Q: What does DFT (r2SCAN) give for La5Bi2O6 (I4/mmm)?
A: The formation energy from the elements is -3.04 eV atom⁻¹.

Task: estimate the r2SCAN+rVV10 result for PbBi3Te2 (P-3m1).
Answer: plasma frequency anisotropy ωp,mid/ωp,max along the principal axes 1, solar absorptance of a flat surface 18 %, −Re(ε)/Im(ε) at a wavelength of 350 nm 3.61, reflectance at 350 nm 85 % and ΔR between polarizations at 350 nm 2 points

Task: estimate the r2SCAN+rVV10 result for RbCu3Se2 (C2/m).
Answer: formation energy from the elements -0.51 eV atom⁻¹

Q: What does hybrid DFT (HSE06) give for Sc2Ti2O7 (C2/m)?
A: The computed Eg (direct) is 5.67 eV, the density is 3.45 g/cc and the energy relative to competing phases is 0 meV atom⁻¹.

Task: estimate the DFT (r2SCAN) result for B1 HfC.
Answer: density 12.66 g/cc, energy relative to competing phases -80 meV atom⁻¹, cohesive energy per atom 8.12 eV atom⁻¹ and electronic DOS g(EF) 0.11 per eV per atom
As measured, it has a density of 12.65 g/cm³ (ceramic) and a cohesive energy of 8.505 eV per atom (NaCl type).

Q: What does hybrid DFT (HSE06) give for Ti3Po2O10 (Pbcn)?
A: The formation energy from the elements is -2.27 eV atom⁻¹.

Task: estimate the r2SCAN+U result for Cu2MnTi2O8 (C2/m).
Answer: density 4.87 g/cc and energy relative to competing phases 50 meV atom⁻¹

Task: estimate the DFT (r2SCAN) result for BaOs2P2 (I4/mmm).
Answer: computed bandgap 0.00 eV